DFT results

r²SCAN+rVV10 predicts that tetragonal (P42/nmc) ZrO2 with Ca on 3.12% of the cation sites and compensating vacancies on 1.56% of the O sites (clamped to the polar phase's (111) plane at -2% biaxial strain, in its own lowest orientation, one quasi-random Zr31CaO63 cell) (remark: this method missed its lab check; functionals disagree widely) has a mean strain-clamped static permittivity, electronic plus ionic of 43.6, a clamped out-of-plane static dielectric constant, with the fourfold axis tilted about 55° from the normal of 58.3, a minimum principal value of the static relative permittivity tensor at fixed strain of 19.6, a median principal value of the static relative permittivity tensor, constant strain of 38.1 and a maximum principal value of the clamped static dielectric tensor (constant strain) of 73.1.
HSE06 ΔSCF on r²SCAN+rVV10 geometries gives a C atom (bonded to H, N and C; one of 2 alike) of intact adsorbed pyridine on bare (0001) surface of α-Al2O3 (coverage 0.73 per nm²) (remark: not checked against measurements; less sure, as electrons probably drifted into a level that the hole pulls down) a core-level C 1s binding-energy shift (relative to C bonded to H, N and C in gaseous pyridine) of 0.65 eV.
r²SCAN+rVV10//rev-vdW-DF2 gives HCOOH/Co(0001) (remark: the same calculation in rev-vdW-DF2 missed its lab check on binding energies) a harmonic ΔG_ads at 200 °C, 10 Pa of 0.40 eV, a harmonic ΔG_ads at 300 °C, 10 Pa of 0.64 eV and a harmonic ΔG_ads at 400 °C, 10 Pa of 0.88 eV.
r²SCAN ΔSCF predicts that an O atom (neighbours Ga at 1.84 Å (which has 4 O), In at 2.09 Å (5 O), In at 2.10 Å (4 O)) in amorphous InGaZnO4 of low density (5.53 g/cm³) (defect-free, quenched sample 3) (remark: not checked against measurements; a learned potential made the glass) has an O 1s chemical shift in binding energy, referenced to the average of all O sites in the defect-free film of 0.49 eV.
optB88-vdW//r²SCAN+rVV10 predicts that the reaction Ta(NMe2)5 → TaC8H23N4* + C2H6N* + H* (in which further bonds part too; Ta(NMe2)5 = pentakis(dimethylamido)tantalum) on bare (110) face of molybdenum (1.12 nm² cell) (remark: not checked against measurements; other bonds change too) has a ΔE_rxn (separated reactants → adsorbed products, surface annealed) of -4.08 eV.
ωB97X-D3(BJ) predicts that the transition state of the gas-phase reaction HfCpCl3 + Si(NH2)3 → HfCpCl2 + SiCl(NH2)3 (doublet path; second reactant: a molecular model of a K centre, which is a threefold Si with an unpaired electron; surface modeled: silicon nitride) (remark: another of the model's groups binds in the highest saddle, which may lie too low) has a fragment spin population of reactant 1 of 0.76.
RPA@PBEsol//r²SCAN+rVV10 predicts that MeOH adsorbed on Si0.5Ge0.5(100)-(2×1), with one H on each dimer atom (coverage 0.82 per nm², intact) (remark: not checked against measurements; one random arrangement of the alloy) has an E_ads (negative for stable adsorption) of -0.22 eV.
rev-vdW-DF2//r²SCAN+rVV10 predicts that O3 on a fluorinated β-Ga2O3(010) slab with 2.9 terminal and 8.7 bridging F per square nanometre (coverage 0.73 per nm², intact) (remark: not checked against measurements; the surface is metastable, as it has a lower form) has an E_ads (negative for stable adsorption) of -0.63 eV.
PBE0-D3(BJ)//ωB97X-D3(BJ) predicts that the gas-phase dissociative electron attachment e⁻ + IrF(NH2) → Ir(NH2)⁻ + F (remark: not checked against measurements; a ground state's spin is unsure) has a reaction threshold energy from thermochemistry at 0 K of 3.72 eV.
rev-vdW-DF2 predicts that H adatom on a freestanding SnO monolayer (remark: not checked against measurements) has a binding energy of the free neutral atom to the sheet (positive if bound) of 1.23 eV.
r²SCAN+rVV10 gives originally adsorbate-free Si(100) with buckled dimer rows in p(2×2) order, with 6.8 Cl nm⁻² added by adsorption (1.18 nm² cell) (remark: this method missed its lab check on level shifts) a vacuum level offset between the modified and unmodified surfaces (modified minus unmodified), referenced to the bulk-like region of the slab of 0.66 eV.
hybrid DFT (HSE06) gives S-site O in free-standing 1T-HfS2 single layer (remark: the defect holds the carrier little better than the perfect sheet does; such values missed their lab check) an E(2+/0) - E_VBM of -0.38 eV, an E_CBM - E(2+/0) of 2.56 eV and a position of the +2/0 defect transition level relative to E_vac of -7.44 eV.
transition-state theory on r²SCAN+rVV10 predicts that 2,2,6,6-tetramethyl-3,5-heptanedione (enol) adsorbed on bare (111) face of copper (1.48 nm² cell) has an Arrhenius desorption activation energy of the intact molecule at 250 °C of 0.95 eV, a log₁₀ of the Arrhenius prefactor for desorption of the intact molecule, in s⁻¹, at 250 °C of 17.1, a base-10 logarithm of the rate constant for desorption of the intact molecule in s⁻¹ at 150 °C of 5.8, a base-10 logarithm of the rate constant for desorption of the intact molecule in s⁻¹ at 250 °C of 8.0, a base-10 logarithm of the rate constant for desorption of the intact molecule in s⁻¹ at 350 °C of 9.5 and a base-10 logarithm of the rate constant for desorption of the intact molecule in s⁻¹ at 450 °C of 10.5.
r²SCAN-D4/SMD//B3LYP-D4 predicts that the transformation of Si(OH)3(OGe(OH)3) into P(O)(OH)2(OGe(OH)3) by aqueous H3PO4 with Si(OH)4 as the by-product (undissociated molecules at 1 mol/L in pure water, no explicit solvent) (remark: checked against only a few measurements) has a ΔG at 25 °C of 2.1 kJ mol⁻¹.
rev-vdW-DF2//r²SCAN+rVV10 gives the removal of one surface atom as Rh(g) on rhodium (100) surface, bare before adsorption, with 20.9 × 10¹⁴ O atoms/cm² adsorbed (1.15 nm² cell) (remark: not checked against measurements; a rebuilt layer, which a real surface needn't reach; an upper bound; its electronic state is in doubt; r2SCAN+rVV10's magnetism here may be an artefact; this coverage is unstable against its neighbours, or a lower structure was missed) an E_removal (easiest site found, any ligands from the surface) of 6.56 eV.
rev-vdW-DF2 predicts that the reaction Co(CH3CH(CH2)CH3)Cl* → Co(CH3C(CH2)CH3)Cl* + H* on Al/Co-terminated CoAl(110) (remark: this method missed its lab check; the program warned about an electronic state; the barrier may be too low, as DFT didn't follow the whole path; the saddle is mainly another motion than the bond's breaking) has an activation energy (E_a) relative to the adsorbed reactant state of 0.29 eV.
DFT-PBEsol predicts that monoclinic ZrO2, space group P21/c, with Ge substituted on 6.25% of the cation sublattice (clamped to the polar phase's (001) plane at 0% biaxial strain, in its own lowest orientation, one quasi-random Zr30Ge2O64 cell) (remark: not checked against measurements) has an energy relative to the polar o-phase (Pca2_1) film of -30.6 meV per formula unit.
r²SCAN+rVV10 gives the reaction Si-C + HF → Si-F + H-C of one molecule with one Si-C bond in a-SiC:H with 42 at.% H (modeled as Si40C44H60) (at one 1.95 Å bond picked as typical, with the attacked Si bonded to 1 H and 3 C, and the leaving C to 4 Si at angles of 108°, 109° and 110° to the bond) (remark: barely checked against measurements; the glass is a bond-switching model; probably about 0.2 eV too low, to judge by coupled cluster on molecules; the highest of 2 saddles; a higher saddle may lie on the way) a relative TS energy ΔE_TS (w.r.t. the gas-phase reactant and guest-free glass) of 1.89 eV and a barrier to reaction from the molecule's energetically most favourable state beside the bond of 2.03 eV.
DFT (r2SCAN) gives monoclinic (P21/c) HfO2 with Lu on 6.25% of the cation sites and Ta on 6.25% of the cation sites (stress-free, one quasi-random Hf28Lu2Ta2O64 cell) a mean strain-clamped static permittivity, electronic plus ionic of 18.1, a minimum principal value of the static relative permittivity tensor at fixed strain of 14.8, a median principal value of the static relative permittivity tensor, constant strain of 18.9 and a maximum principal value of the clamped static dielectric tensor (constant strain) of 20.6.
DLPNO-CCSD(T)/CBS//B3LYP-D4 plus ωB97M-V/SMD solvation gives the aqueous-phase reaction between CH3C(O)OOH and GeHF(GeH3)2 forming CH3COOH and GeHF(GeH3)(OGeH3) (undissociated molecules at 1 mol/L in pure water, no explicit solvent) (remark: checked against only a few measurements) a ΔG at 25 °C of -374.5 kJ mol⁻¹.
DFT (r2SCAN) predicts that Cl-substituted beta-Ga2O3 (C2/m, O-site fraction 1.11%, dopant concentration 6.3×10²⁰ cm⁻³) (periodic array of neutral dopants, site beside 3 Ga (1 of them tetrahedral), at the undoped r2SCAN lattice) (remark: not checked against measurements) has a Δ_SOC(E_F − E_C) for the undoped host with rigid bands at the same electron concentration n of 0.000 eV.
scalar-relativistic LDA gives the selenium–iridium neutral-atom pair in isolation (lowest electronic state found, spin-unrestricted) (remark: unlike r2SCAN's) a number of excess majority-spin electrons at a distance of 1.1 Å of 1 and a number of excess majority-spin electrons at a distance of 2 Å of 1.
PBEsol ΔSCF on r²SCAN+rVV10 geometries gives a surface Hf atom (bonded to 6 O, and to I of the adsorbate; 1.5 Å below the adsorbate-free surface's top heavy atom) beside reacted HI (split into I (on Hf) and H (on O)) on hydroxylated monoclinic HfO2(-111), with 2.3 terminal OH and 2.3 bridging OH per nm² (coverage 0.76 per nm²) (remark: its lab check passed, but had no case like this; its calibration, in a metal, may not carry over; other products may be lower; less sure for a transition metal in a compound) an E_B(Hf 4f7/2) (adsorbate-free surface E_vac = 0, calibrated to one experimental line) of 20.99 eV.
DFT (r2SCAN) gives an O atom (bonded to 3 Ga; 3.25 Å from the defect) at an O vacancy (charge +2; the missing O was bonded to 1 In and 2 Ga; nearest metals Ga at 2.4 Å, In at 2.5 Å, Ga at 2.9 Å, Ga at 2.9 Å and Ga at 3.3 Å) in amorphous 1:4:1 indium-gallium-zinc oxide (remark: not checked against measurements; a learned potential made the glass; without the cell's charged background, about 0.2 eV higher per unit of positive charge; with the core hole its sign may differ) an initial-state contribution to the O 1s binding energy shift from the average over O atoms in the defect-free film of -0.34 eV and a ΔE_B(O 1s, initial state) with respect to the same site in the defect-free cell of 0.43 eV.
rev-vdW-DF2 gives Ru(EtCp)(dmpd) adsorbed on Ru(0001) (dmpd: 2,4-dimethylpentadienyl) (remark: an adsorbed state has a lower form, perhaps behind a barrier) a shortest C–Ru bond length between adsorbate and surface of 2.49 Å, a max. Ru-C bond length (adsorbate) of 2.25 Å and a maximum C-C bond length within the adsorbate of 1.53 Å.
scalar-relativistic CCSD(T) predicts that the potassium–xenon neutral-atom pair in isolation (lowest electronic state found, classical scattering by the repulsive part of the potential, by centre-of-mass energy) (remark: not checked against measurements) has a transport cross-section σ_tr at E = 100 eV of 5.40 Å², a transport cross-section σ_tr at E = 300 eV of 3.06 Å², a transport cross-section σ_tr at E = 1000 eV of 1.48 Å² and a transport cross-section σ_tr at E = 3000 eV of 0.720 Å².
r²SCAN+rVV10 gives the 180° DW on (21-30) in wurtzite-type LiI (an IDB* with a kink every 2½ cells, whose step moves those kinks) (remark: this method missed its lab check) an excess length normal to the domain wall of 7 pm.
RPBE//rev-vdW-DF2 gives TiCp2 adsorbed on N/Ti-terminated TiN(100) (remark: the same calculation in rev-vdW-DF2 missed its lab check) a formation energy relative to Ti(s), CH4(g) and H2(g) of 12.76 eV.
DFT (r2SCAN) predicts that interstitial Na in CuAu-I ordered InGaAs2 [P-4m2] (an ordered alloy, in the lowest form on its migration path) (remark: a rival form or path lies close; not checked against measurements) has a lowest principal value of the force dipole tensor at defect charge q = +1, Fermi level at the top of the valence band (positive when it dilates the crystal) of 4.6 eV, a middle eigenvalue of the elastic dipole tensor, charge state +1, E_F at the valence band maximum (positive for lattice expansion) of 8.0 eV and a P_max(q = +1, E_F = E_VBM), largest eigenvalue of the elastic dipole tensor (positive = expansion) of 8.0 eV.
ωB97M-V/SMD//B3LYP-D4 predicts that Si–Si bond oxidation in Si(OH)3-SiH2OH (Si cluster model) by aqueous HO2⁻ (3 further explicit waters, etchant at 1 mol/L, multistep oxidation) (remark: this method missed its lab check; no saddle was found, so a constrained structure stands in for it) has an electronic energy of the first transition state (Si-O bond formation) relative to the separated reactants of -52.6 kJ mol⁻¹.
r²SCAN+rVV10 gives t-ZrO2 (space group P42/nmc) with 3.12% Ca on cation sites, 1.56% compensating V_O and 1.56% uncompensated V_O, each per O site (stress-free, one quasi-random Zr31CaO62 cell) (remark: not checked against measurements) an average high-frequency dielectric constant ε_∞ of 5.26.
HSE06 on r²SCAN geometries gives an In atom (neighbours O at 2.12, 2.13, 2.17 and 2.26 Å; nearest metal In at 3.16 Å; 2.06 Å from the defect) with the most spin in its sphere at an O vacancy (charge +1; the missing O was bonded to 2 In and 1 Zn; nearest metals In at 2.1 Å, In at 2.3 Å, Zn at 2.3 Å, In at 3.0 Å and In at 3.2 Å) in amorphous 2:1:3 indium-gallium-zinc oxide (remark: not checked against measurements; a learned potential made the glass; this method's Ga and In couplings were 30 to 70% too small in two measured radicals; the isotropic part lacks core polarization; this form is never the stable one in HSE06) an isotropic ¹¹⁵In HFCC of 3542 MHz, a ¹¹⁵In hyperfine coupling tensor principal component (smallest in magnitude) of 3458 MHz, a principal hyperfine parameter A_ii of ¹¹⁵In (second largest in magnitude) of 3459 MHz and a ¹¹⁵In hyperfine coupling tensor principal component (largest in magnitude) of 3707 MHz.